DFT results

formula	symmetry	theory	remark	result
ScAu2Sn	R-3m	MACE-MPA-0 (machine-learned potential)	-	Poisson's ratio (Hill average) 0.441
InGaAl5As7	R3m	PET-OMAD-S (machine-learned potential)	without LO-TO splitting	highest zone-center phonon frequency 370 cm⁻¹